Computed values

According to HSE06 at r²SCAN's lattice, the point defect P_Ga in GaP (charge 0, C3v symmetry) has a mean P–P distance (defect P to 3 neighbours, 64-site cell, 1 k-point) of 2.221 Å.